First-principles data

- rhombohedral ordered Hf<sub>0.2</sub>Ti<sub>0.8</sub>N (space group R-3m, no. 166), C replacing N (C<sub>N</sub>) (site 2 of 3), 1 in 20: r2SCAN meta-GGA substitutional energy 1.5 eV
- monoclinic ordered Ga<sub>0.75</sub>Al<sub>0.125</sub>In<sub>0.125</sub>N (space group Cm, no. 8): GGA-PBEsol electron band mass 0.17 mₑ
- monoclinic ordered Cd<sub>0.8</sub>Zn<sub>0.2</sub>S<sub>0.6</sub>Se<sub>0.4</sub> (space group Cm, no. 8), As replacing S (As<sub>S</sub>) (site 1 of 3), 1 in 9: WC (remark: doubtful: the moment doesn't fit the electron count, so bands are partly filled on this k-mesh) net spin magnetic moment per cell 0.541 μ_B, maximum local spin moment 0.082 μ_B
- orthorhombic Ti<sub>2</sub>CrN<sub>3</sub>(010) surface (space group Immm, no. 71), 6.3 Å film: GGA-PBEsol magnetic moment 0.4 μ_B/atom
- trigonal MnZnTe<sub>2</sub>(10-10) surface (space group P-3m1, no. 164), 7.1 Å film: DFT-LDA magnetic moment 1.2 μ_B/atom
- orthorhombic Al<sub>6</sub>P<sub>5</sub>As (space group Pmm2, no. 25), neutral P vacancy (V<sub>P</sub>) (site 2 of 3), 24-atom cell: HSE06 hybrid DFT (remark: doubtful) net spin magnetic moment per cell 0.500 μ_B, maximum local spin moment 0.039 μ_B
- C49 HfSi2 (space group Cmcm), (001) surface, 3.7 Å film: GGA-PBE electronic DOS in a window of about ±0.2 eV centered on the Fermi energy 0.623 states/eV per atom
- GaAlO3 (space group P1), neutral Al vacancy (4-fold site), 30-atom cell: GGA-PBEsol net spin magnetic moment per cell 2.999 μ_B, maximum local spin moment 0.547 μ_B
- trigonal ordered ZnSe<sub>0.5</sub>Te<sub>0.5</sub> (space group P3m1, no. 156), neutral Zn vacancy (V<sub>Zn</sub>) (next to 4 Se), 32-atom cell: GGA-PBE mean outward displacement of first-shell atoms from the defect site -0.049 Å, max. displacement of host atoms 0.138 Å
- rhombohedral NbSSe (space group R3m, no. 160), atomically thin sheet, 4 layers: rev-vdW-DF2 electronic DOS in a window of about ±0.2 eV centered on the Fermi energy 0.930 states/eV per atom
- Sn2PbO4 (space group P42/mbc): HSE06 hybrid DFT (remark: doubtful: it includes the strain energy of another functional's geometry) formation energy referenced to the P42/mbc phases of Pb<sub>3</sub>O<sub>4</sub> and Sn<sub>3</sub>O<sub>4</sub> 252.8 meV per atom
- rhombohedral CuGaTe<sub>2</sub> (space group R-3m, no. 166): PET-OMat-S (machine-learned potential) enthalpy of formation -0.1 eV per atom; vs lab value: CuGaTe2 (I-42d): formation enthalpy = -168.2 kJ/mol